DFT results

| Formula | Symmetry | Case | Theory | Remark | Result |
|---|---|---|---|---|---|
| monoclinic HfO2 | - | hafnium-site tin neighboring hafnium-site tungsten, charge +1, spin 1/2, about C1 symmetry, nucleus: O with 1 W at 1.93 Å and 2 Hf at 2.17 Å, 1.93 Å from the atom with the most spin | HSE06 | - | ¹⁷O A_iso 3.53 MHz; ¹⁷O anisotropic HFCC A_aniso (A∥ = A_iso + 2A_aniso) -6.11 MHz; site spin magnetisation (Voronoi-cell integration) 0.032 electrons; spin-up minus spin-down p occupation in the atom's PAW sphere 0.004 electrons |
| m-ZrO2 | - | zirconium-site germanium neighboring zirconium-site silicon, charge -1, spin 1/2, about C1 symmetry, nucleus: O with 1 Ge at 1.87 Å and 2 Zr at 2.09 to 2.13 Å, 1.87 Å from the atom with the most spin | r2SCAN on HSE06 geometries | this charge is never the stable one; in a test radical the isotropic part was over 25% off the all-electron value | ¹⁷O A_iso -19.3 MHz; ¹⁷O anisotropic HFCC A_aniso (A∥ = A_iso + 2A_aniso) -9.62 MHz |
| alpha-Al2O3 | No. 167 | interstitial ruthenium, charge +3, spin 1/2, about C1 symmetry, nucleus: O with 3 Al at 1.86 to 2.08 Å and 1 Ru at 1.93 Å, 1.93 Å from the atom with the most spin | HSE06 | - | ¹⁷O A_iso -1.53 MHz; ¹⁷O anisotropic HFCC A_aniso (A∥ = A_iso + 2A_aniso) -7.50 MHz; ¹⁷O quadrupolar coupling constant C_Q 4.24 MHz; EFG asymmetry (V_xx − V_yy)/V_zz 0.65; site spin magnetisation (Voronoi-cell integration) 0.039 electrons; spin-up minus spin-down p occupation in the atom's PAW sphere 0.023 electrons |